First-principles data

crystal, system, method, remark, work function φ [eV]
PdNb₂Te₆, ultrathin sheet, r2SCAN, -, 4.8
WSeTe, ultrathin sheet, LDA, -, 4.8
niobium diselenide (NbSe₂), ultrathin sheet, r2SCAN, -, 5.7
Ge₂P₂Te, "ultrathin sheet, under an in-plane biaxial strain of -2.4%", PW91, -, 5.0
WZrS4, sheet, r2SCAN, -, 5.4
Zr2VWSe8, sheet, r2SCAN, not the ground state, 5.4
NbWS₄, "ultrathin sheet, under an in-plane biaxial strain of +2%", PBEsol, -, 6.0
PdTa₂S₃Se₃, ultrathin sheet, PBEsol, doubtful, 5.5
TiSSe, "ultrathin sheet, with the lattice vectors of MoSSe", HSE06, doubtful: this k-mesh is coarse for a metal, 5.1
HfNbSeSTe₂, ultrathin sheet, PBEsol, -, 4.8
ZrSnSe₄, "ultrathin sheet, with the lattice vectors of ZrSnS₄", PBE, -, 5.6
PbZrSe₂Te, ultrathin sheet, rVV10, doubtful, 6.0
FeBi₂Se₄, "ultrathin sheet, under an in-plane biaxial strain of +6%", MS2, -, 5.4
NbWSe₄, ultrathin sheet, vdW-DF, -, 5.5
GeSSe, sheet, optB88-vdW, doubtful, 6.1
In₆SSe₂Te₆, ultrathin sheet, PBE+D3(BJ), doubtful, 5.3
molybdenum ditelluride (MoTe₂), "ultrathin sheet, uniaxially strained in-plane by +1.5%, normal to a shortest lattice vector, remaining dimensions unchanged", PBEsol, -, 4.6
CuSnO2, "sheet, +2% uniaxial strain along a shortest lattice vector, other dimensions held", PBE+D3(BJ), doubtful, 5.0
SnSeTe, sheet, r2SCAN, doubtful, 5.4
Ta₂PdSe₆, "ultrathin sheet, +1.6% in-plane uniaxial strain perpendicular to the shortest lattice vector", PBEsol, -, 5.1
GeSe2, sheet, WC, -, 5.6
Ge₄S₄Te₃Se, ultrathin sheet, PBEsol, doubtful, 4.8
ZrHfSe₂Te₂, "ultrathin sheet, with the lattice vectors of ZrTiSe₂Te₂", HSE06, doubtful: this k-mesh is coarse for a metal, 4.6
PtSeTe, "sheet, -0.5% biaxial strain in its plane", PBE+D3(BJ), doubtful, 5.0